Calculated properties

optB86b-vdW on r²SCAN geometries gives vanadium diffusion via vacancies in Al₃Ni₂ in P-3m1 (at a Ni lattice site with a paired Ni vacancy, rich limits bounded by the pure elements or by spontaneously forming vacancies, no competing compounds included) (remark: the same calculation in r2SCAN missed its lab check; an upper bound; diffusion in real samples may be far faster) a Ni-rich activation energy for diffusion via equilibrium vacancies of 3.56 eV and an Al-rich activation energy for diffusion via equilibrium vacancies of 2.01 eV. DFT (r2SCAN) gives a near-interface Si vacancy with added H at Si₄O₅N₂ on Si(001) (z = 1.0 Å into Si, with z = 0 at interface 1) (remark: one site in one model; the defect moves or rebonds away from this site; not checked against measurements) a binding energy of H relative to a free H atom (positive if bound), charge state 0 before and after binding of 3.17 eV and a H binding energy with respect to the isolated atom, Fermi energy at the conduction-band edge of Si (positive if binding is favourable) of 3.17 eV. DFT (r2SCAN) predicts that a Si dangling bond (backed by two O and one Si) near the interface of SiO2 on Si0.75Ge0.25(110) strained to Si (1.4 Å into the amorphous SiO2 from interface 1, total charge 0, reaction: Si-H + NH3 → Si-NH2 + H2) (remark: one path at one site in one model; an end point may not be fully relaxed; not checked against measurements) has an energy of the final state relative to the initial state of -0.03 eV. PBEsol on r²SCAN geometries predicts that an Au-on-Mo substitution in MoP in P-6m2 (remark: not checked against measurements) has a dissolution energy of Au with elemental bulk Au and Mo as reference states of 3.59 eV. HSE06 on r²SCAN geometries predicts that an O atom (bonded to 1 In and 3 Zn; 3.81 Å from the defect) at interstitial H (charge -1; as H on metal; nearest metals Zn at 1.9 Å, In at 1.9 Å, Zn at 2.2 Å, Zn at 2.5 Å and Zn at 3.2 Å) in amorphous indium gallium zinc oxide with an atomic ratio of In:Ga:Zn = 1:1:4 (remark: such values missed their lab check; a learned potential made the glass; usually not the lowest form at this charge; includes a lasting rearrangement of the glass) has a nuclear quadrupole coupling constant C_Q of ¹⁷O of -2.47 MHz. r²SCAN + T-matrix and Boltzmann transport gives a vanadium-on-In substitution in GaInO₄Zn in R3m (ordered model, q = +2, n_def = 1×10²⁰ cm⁻³, without phonon-carrier scattering) (remark: this method missed its lab check on dopants that give free carriers; the defect's scattering is probably a little low; the change in the bonds probably reaches beyond the atoms calculated; the real, disordered material conducts heat much less well) an average phonon-defect relaxation rate 1/τ at 1 THz, force-constant change only of 0.99 ns⁻¹ and an average phonon-defect relaxation rate 1/τ at 1.5 THz, force-constant change only of 6.6 ns⁻¹. PBEsol on HSE06 geometries predicts that substitutional Zn next to an interstitial Ni atom in Si (charge 0, spin 1, about C3v symmetry, nucleus: Si with 4 Si at 2.34 to 2.36 Å, 4.92 Å from the atom with the most spin, mean of 3 alike) (remark: the ground state is unsure) has a net spin within the atom's Voronoi cell of 0.026 electrons. r²SCAN+rVV10//rev-vdW-DF2 predicts that the elementary step [CH₃][N]1[Si]2[N]([CH₃])[C]12[CH₃]* → cyclo[C(CH₃)(NCH₃)N(CH₃)Si]* on the Co(0001) surface (remark: not checked against measurements) has a reaction energy relative to isolated adsorbed species, without coadsorbate interactions of 0.94 eV. RPBE gives Ir self-diffusion along the coincidence interface of Ir(111) with O-terminated α-quartz SiO2(0001) (13:4 lattice match, 13.9° rotation, strains of -0.4% and -0.4% in SiO₂) (remark: the same calculation in r2SCAN missed its lab check; an idealized interface; metastable, as the host can rebuild around the defect) an E_m of the Ir vacancy along [-101] of 2.00 eV, an E_m of the Ir vacancy along [1-21] of 2.00 eV, an E_m^SIA along [-101] for Ir of 2.09 eV and an E_m^SIA along [1-21] for Ir of 2.09 eV. DFT (r2SCAN) gives the 12 O atoms (those within 4 Å of the defect) at an O vacancy (charge 0; the missing O was bonded to 3 Ga; nearest metals Ga at 1.4 Å, Ga at 1.5 Å, Ga at 2.8 Å, Ga at 3.2 Å and Ga at 3.3 Å) in amorphous Ga₂O₃ (remark: not checked against measurements; a learned potential made the glass) an average initial-state O 1s BE shift vs. the same atoms in the defect-free cell of 0.12 eV. ωB97X-D3(BJ) predicts that the gas-phase oxidative addition Rh(MeCp) + GeH4 → RhH(GeH3)(MeCp) (remark: a species has a lower, rearranged form; a species has a lower isomer) has a Ge···H distance for the cleaved bond in the product of 2.39 Å, a MBO of the broken Ge–H bond in the product of 0.10, a length of the newly formed Rh–Ge bond in the product of 2.38 Å, a MBO of the newly formed Rh–Ge bond in the product of 0.91, a length of the newly formed Rh–H bond in the product of 1.57 Å and a MBO of the newly formed Rh–H bond in the product of 0.83. ωB97M-V//r²SCAN+rVV10 predicts that the reaction O-Fe(C5H5)* + H2S → O-Fe(SH)* + CpH (co-reactant's ligand exchange; following O-H* + FeCp2 → O-Fe(C5H5)* + CpH; the grafted Fe is bonded to one O and one OH of the surface) on SiO₂(101) surface (α-cristobalite) bearing 4.9 OH/nm² as single silanols (surface supercell of 1.63 nm²) (remark: r2SCAN+rVV10 missed its lab check on barriers) has a ΔE‡ (from the adsorbed state) of 0.83 eV, a TS energy vs. separated reactants of 0.30 eV, an E_a,rev (from adsorbed products) of 0.84 eV and an overall reaction barrier, maximum energy rise from any state to a subsequent state, including product desorption of 0.83 eV.